compound & symmetry & system & theory & remark & result & experiment \\
\hline
HfRuCoAl & F-43m, no. 216 & (1 1 0) surface plane, 8.6 Å slab & HSE06 & - & work function Φ 4.14 eV & - \\
YZn$_{3}$N$_{3}$ & P6$_{3}$/mmc, no. 194 & $\mathrm{P_{N}}$ center (6-fold site), 1-in-18 replacement & HSE06 & - & calculated largest spacing between adjacent energy levels near the Fermi level 1.708 eV; calculated highest occupied to lowest unoccupied eigenvalue gap 1.708 eV & - \\
Al$_{2}$Ge$_{2}$O$_{7}$ & P2$_{1}$/c, no. 14 & - & MACE-MPA-0 (machine-learned potential) & - & bulk modulus 113 GPa & - \\
HfRh2Ag & P4/mmm & neutral Hf-on-Ag antisite, 32-atom cell & SG4 & doubtful & density of states within about 0.4 eV of the Fermi energy 0.489 states/eV per atom & - \\
AgCd$_{2}$InSe$_{4}$ & I-42m, no. 121 & $\mathrm{Hg_{Ag}}$ center, 1-in-4 replacement & HSE06 & - & ΔE$_{sub}$ 0.95 eV & - \\
La5Sn3Cl & P63/mcm & neutral Sn vacancy, 36-atom cell, from the pure elements & PBEsol & - & defect formation enthalpy ΔH$_{f}$ 3.04 eV & - \\
NaIn$_{2}$GaF$_{6}$ & Fm-3m, no. 225 & $\mathrm{Al_{Ga}}$ center, 1-in-4 replacement & r²SCAN & - & lattice parameter a 8.373 Å; doped-site bond distance d$_{avg}$, averaged over the 6 nearest neighbours 1.827 Å; lattice volume change on a per-atom basis -0.817 % & - \\
scheelite-type YVO$_{4}$ & - & $\mathrm{Au_{V}}$ center, 1-in-4 replacement & GW (G0W0 from r2SCAN) & doubtful & calculated largest spacing between adjacent energy levels near the Fermi level 1.182 eV & undoped YVO4 (I41/amd): band gap = 3.8 eV \\
NiCu$_{6}$ & C2/m, no. 12 & (0 0 1) surface plane, 22.5 Å slab & MACE-MPA-0 (machine-learned potential) & - & surface formation energy 1.52 J m⁻² & - \\
ordered BeSn$_{0.5}$Ge$_{0.5}$P$_{2}$ & I-4, no. 82 & - & PBEsol & - & volume per atom 18.5 Å³ per atom & - \\
RbMnO$_{4}$ & Pnma, no. 62 & - & HSE12s & - & calculated minimum direct energy gap 3.701 eV & - \\
V$_{3}$RuCN & C2, no. 5 & - & r²SCAN & doubtful: the average over energy may be far from the value at the Fermi level itself, and can even change the other way & density of states within about 0.4 eV of the Fermi energy 0.629 states/eV per atom & - \\
HfMoGe & Pnma, no. 62 & (1 0 0) surface plane, 10.4 Å slab & vdW-DF2 & - & density of states within about 0.2 eV of the Fermi energy 0.614 states/eV per atom & - \\
Ga$_{5}$Al$_{2}$As$_{2}$Sb$_{5}$ & P1, no. 1 & - & HSE06 & - & calculated largest spacing between adjacent energy levels near the Fermi level 0.824 eV; calculated highest occupied to lowest unoccupied eigenvalue gap 0.824 eV & - \\
FePd4 & I4/m & - & EAM (force field) & - & G$_{H}$ 54.71 GPa; modulus of elasticity (Hill average) 150.4 GPa; C$_{11}$ 258.5 GPa; C$_{12}$ 159.7 GPa; C$_{13}$ 179.8 GPa; C$_{33}$ 240.4 GPa & - \\
RbBaHgBi & F-43m, no. 216 & (1 1 0) surface plane, 5.9 Å slab & HSE06 & - & E$_{vac}$ − E$_{CBM}$ 1.78 eV & - \\